When orthorhombic CaCl2 (Pnnm) is calculated with r2SCAN+rVV10, the atomization energy per atom is 4.41 eV atom⁻¹. Experimentally, CaCl2 (Pnnm) has a cohesive energy of 290.7 kcal/mol.
When cubic Ag2MoO4 is calculated with r2SCAN meta-GGA, the atomization energy per atom is 4.56 eV atom⁻¹.
When BaNiF4 (Cmc21, #36) is calculated with r2SCAN+rVV10, the atomization energy per atom is 5.06 eV atom⁻¹.
We ran diffusion Monte Carlo on ferruccite (NaBF4) (structure from r2SCAN relaxation) and found that its atomization energy per atom is 5.01 eV atom⁻¹.
When η-AuSn4 (Ccce, #68) (structure from r2SCAN relaxation) is calculated with RPA, the atomization energy per atom is 3.35 eV atom⁻¹.
When Ag8GeS6 (Pna21) is calculated with r2SCAN+rVV10, the atomization energy per atom is 3.41 eV atom⁻¹.
We ran r2SCAN meta-GGA on Ni2ZrAl (Fm-3m, #225) and found that its atomization energy per atom is 5.24 eV atom⁻¹.
When Cs2AgBiCl6 double perovskite (Fm-3m, #225) is calculated with r2SCAN+rVV10, the atomization energy per atom is 3.16 eV atom⁻¹.
When BaMn2Sb2 (I4/mmm, #139) is calculated with r2SCAN meta-GGA, the atomization energy per atom is 3.46 eV atom⁻¹.
We ran r2SCAN meta-GGA on B2 LuIr (Pm-3m) and found that its atomization energy per atom is 6.69 eV atom⁻¹.
When hP12-WB2 is calculated with r2SCAN meta-GGA, the atomization energy per atom is 7.10 eV atom⁻¹.
We ran r2SCAN+rVV10 on B1 YN and found that its atomization energy per atom is 6.61 eV atom⁻¹. In the lab, it shows a cohesive energy of 1197 kJ/mol (heats of formation).
We ran r2SCAN+rVV10 on monoclinic TaNi3 and found that its atomization energy per atom is 6.11 eV atom⁻¹.
When ScNi (Pm-3m, #221) is calculated with r2SCAN meta-GGA, the atomization energy per atom is 4.81 eV atom⁻¹.
We ran r2SCAN meta-GGA on skutterudite CoAs3 (Im-3) and found that its atomization energy per atom is 3.62 eV atom⁻¹.
When ThRh3 (Pm-3m) is calculated with r2SCAN meta-GGA, the atomization energy per atom is 6.28 eV atom⁻¹.
We ran r2SCAN+rVV10 on orthorhombic IrSi and found that its atomization energy per atom is 6.93 eV atom⁻¹.
When wurtzite MgTe (P63mc, #186) is calculated with r2SCAN+rVV10, the atomization energy per atom is 3.19 eV atom⁻¹. When MgTe (phase not stated) is measured, the cohesive energy is 571 kJ/mol (heats of formation).
We ran r2SCAN+rVV10 on rock-salt MgO and found that its atomization energy per atom is 5.36 eV atom⁻¹. In the lab, it shows a cohesive energy of 1000 kJ/mol (not a direct heat of vaporisation).
When B2 TlCl is calculated with r2SCAN meta-GGA, the atomization energy per atom is 2.87 eV atom⁻¹. Experiment gives TlCl (Pm-3m) a cohesive energy of 2.6 eV per atom.
We ran r2SCAN meta-GGA on CaB3O3(OH)5·4H2O (P21/c, #14) and found that its atomization energy per atom is 4.55 eV atom⁻¹.
We ran r2SCAN meta-GGA on quartz-type GeO2 and found that its atomization energy per atom is 4.89 eV atom⁻¹. In experiments on it, the cohesive energy is 4.9094 eV per atom (hexagonal, 0 K).
When sulvanite Cu3VS4 (P-43m, #215) is calculated with r2SCAN meta-GGA, the atomization energy per atom is 4.23 eV atom⁻¹.
When RbClO3 (R3m, #160) is calculated with r2SCAN+rVV10, the atomization energy per atom is 3.02 eV atom⁻¹.